Calculations on monolayer boron phosphide on a polar monolayer of α-In2Se3-type Ga2Se3 (2×2 on √3×√3 cells, rotated by 30°, the polar layer strained to fit, the polar layer's dipole towards boron phosphide, which lies on its fourfold side) with r2SCAN+rVV10 (remark: not checked against measurements) yield a valence band maximum relative to the vacuum above (at 0.41 of the way from Γ to K in the supercell's folded zone) of -4.785 eV, a fraction of the VBM state localized on layer 1 from the bottom of 100 %, a fraction of the VBM state localized on layer 2 from the bottom of 0.00 %, a conduction band minimum relative to the vacuum above (at K in the supercell's folded zone) of -4.247 eV, a layer 1 contribution to the CBM (layers counted from the bottom) of 3 % and a layer 2 contribution to the CBM (layers counted from the bottom) of 97 %.